Simulation summary

crystal; case; functional; remark; log10(rate/s⁻¹) per free site from the gas at 1 Torr, 400 °C; log10(rate/s⁻¹) per free site from the gas at 1 Torr, 600 °C; log10(rate/s⁻¹) per free site from the gas at 1 Torr, 800 °C; log10(rate/s⁻¹) per free site from the gas at 1 Torr, 1000 °C; log10 k (s⁻¹) for barrier crossing from the adsorbed state, 400 °C; log10 k (s⁻¹) for barrier crossing from the adsorbed state, 600 °C
Cl-terminated Si(001)-(2×1) with rebonded SB steps; "reaction SiH4(g) + Cl* → SiH3* + HCl(g) (exchange with a surface group; the two bonds swap partners) at a surface Si atom that is rebonded to a step, 4.73 nm² cell"; transition-state theory on ωB97M-V//r2SCAN+rVV10 with a CCSD(T) cluster correction; not checked against measurements; -9.9; -6.8; -4.8; -3.4; -2.7; 0.7